| crystal | symmetry | case | method | remark | result | measured |
|---|---|---|---|---|---|---|
| NiPtIr2La6 | R3 | neutral hydrogen interstitial defect, 30-atom cell | r2SCAN | - | DOS near E_F (about ±0.4 eV) 0.724 states/eV per atom | - |
| MgMnSi | P4/nmm | neutral Si vacancy, 24-atom cell | MGGAC | - | DOS near E_F (about ±0.4 eV) 0.505 states/eV per atom; spin polarization ratio near the Fermi energy -9.60 %; total spin moment per cell 22.61 Bohr magnetons; largest local spin magnetic moment μ_spin 3.125 Bohr magnetons | - |
| MgAgBi | P4/nmm | S substituting for Bi, 1 in 8 | LDA | - | DOS near E_F (about ±0.4 eV) 0.280 states/eV per atom | - |
| WC-type NbN | P-6m2 | La substituting for Nb, 1 in 18 | PBEsol | - | DOS near E_F (about ±0.4 eV) 0.230 states/eV per atom | - |
| In2ZnMg6 | P-62m | - | r2SCAN | - | DOS near E_F (about ±0.4 eV) 0.363 states/eV per atom | - |
| A15 AlV3 | - | aluminum-site rhenium, 1 in 8 | SOGGA | - | DOS near E_F (about ±0.4 eV) 1.344 states/eV per atom | - |
| CuZr2Hf | P4/mmm | neutral zirconium interstitial, 32-atom cell | SG4 | - | DOS near E_F (about ±0.4 eV) 1.012 states/eV per atom | - |
| Au2Nb3 | I4/mmm | gold-site yttrium, 1 in 10 | r2SCAN | - | DOS near E_F (about ±0.4 eV) 0.672 states/eV per atom | - |
| Y4RuIr | C2/c | Pd substituting for Ir, 1 in 4 | HSEsol | - | DOS near E_F (about ±0.4 eV) 0.660 states/eV per atom | - |
| In3Rh2Sc3 | P-62m | - | MS-PBEl | - | DOS near E_F (about ±0.4 eV) 0.600 states/eV per atom | - |
| Ca2Ni3CuGa4 | P-4m2 | - | vdW-DF3-opt1 | - | DOS near E_F (about ±0.4 eV) 0.558 states/eV per atom | - |
| Al6AuLa2Ge4 | R-3m | neutral aluminum-on-gold antisite, 52-atom cell | r2SCAN+D3(BJ)-ATM | - | DOS near E_F (about ±0.4 eV) 0.300 states/eV per atom | - |
| HfTaSn2S8 | C2/m | Sb substituting for Sn, 1 in 4 | rVV10 | - | DOS near E_F (about ±0.4 eV) 0.331 states/eV per atom | - |
| Al2CuY | C2/m | yttrium-site tantalum (20-fold site), 1 in 9 | rev-vdW-DF2 | - | DOS near E_F (about ±0.4 eV) 0.506 states/eV per atom | - |
| Hf2ScYP4 | P2/m | neutral nitrogen interstitial defect, 32-atom cell | r2SCAN | - | DOS near E_F (about ±0.4 eV) 0.297 states/eV per atom | - |
| SrCaRuCuZn6 | Cm | - | LDA | - | DOS near E_F (about ±0.4 eV) 0.467 states/eV per atom | - |
| FeB-type TiB | - | - | r2SCAN+rVV10 | - | DOS near E_F (about ±0.4 eV) 0.486 states/eV per atom | - |
| Y2Ni4AlSi3 | P-4m2 | - | LDA | - | DOS near E_F (about ±0.4 eV) 0.597 states/eV per atom | - |
| beta-Cr2N | - | - | AM05 | - | DOS near E_F (about ±0.4 eV) 1.078 states/eV per atom | - |
| LaCuPdSb2 | P4/nmm | neutral Sb vacancy (4-fold site), 40-atom cell | r2SCAN | - | DOS near E_F (about ±0.4 eV) 0.394 states/eV per atom | - |
| Sc6AgTe2 | P-62m | - | HISS | - | DOS near E_F (about ±0.4 eV) 0.664 states/eV per atom | - |
| AlWNb6 | Pm-3 | neutral aluminum-on-tungsten antisite, 32-atom cell | HSE06 | - | DOS near E_F (about ±0.4 eV) 0.715 states/eV per atom | - |
| ordered W0.75Mo0.25SeTe | Pm | tellurium-site bromine (site 3 of 4), 12.5% Br | optB88-vdW | - | DOS near E_F (about ±0.4 eV) 0.294 states/eV per atom | - |
| CaPd2Sn | Pmmn | neutral Pd-on-Sn antisite, 32-atom cell | r2SCAN | - | DOS near E_F (about ±0.4 eV) 0.401 states/eV per atom | - |
| ordered TaW0.5Mo0.5Se4 | P3m1 | tantalum-site niobium (site 2 of 2), 1 in 6 | r2SCAN+D3(BJ) | - | DOS near E_F (about ±0.4 eV) 0.362 states/eV per atom | - |
| KTlAu2Te2 | P-3m1 | neutral Au vacancy, 24-atom cell | mBEEF | - | DOS near E_F (about ±0.4 eV) 0.164 states/eV per atom | - |
| Sn2Ru3Sc | P-3m1 | neutral scandium-on-tin antisite (site 1 of 3), 36-atom cell | r2SCAN-L | - | DOS near E_F (about ±0.4 eV) 0.547 states/eV per atom | - |
| Al4Co5Mn | P4/mmm | neutral vacant aluminum site (site 2 of 2), 40-atom cell | r2SCAN | - | DOS near E_F (about ±0.4 eV) 0.524 states/eV per atom; spin polarization ratio near the Fermi energy 24.68 %; largest local spin magnetic moment μ_spin 3.212 Bohr magnetons | - |
| CoIr2Mo | Amm2 | neutral vacant cobalt site, 32-atom cell | HSE12s | - | DOS near E_F (about ±0.4 eV) 0.464 states/eV per atom; spin polarization ratio near the Fermi energy 4.28 %; total spin moment per cell 13.33 Bohr magnetons; largest local spin magnetic moment μ_spin 2.424 Bohr magnetons | - |
| Ba2TiTaO6 | Fm-3m | - | WC | doubtful | DOS near E_F (about ±0.4 eV) 0.217 states/eV per atom | - |
| AlMn | Pm-3m | - | HISS | - | DOS near E_F (about ±0.4 eV) 0.291 states/eV per atom; spin polarization ratio near the Fermi energy -52.07 %; largest local spin magnetic moment μ_spin 4.056 Bohr magnetons | AlMn (τ, P4/mmm): ordered moment 1.94 μB (for Mn) |
| Pd3InAs | P1 | Hg substituting for In (site 1 of 2), 1 in 6 | HSE06 | - | DOS near E_F (about ±0.4 eV) 0.298 states/eV per atom | - |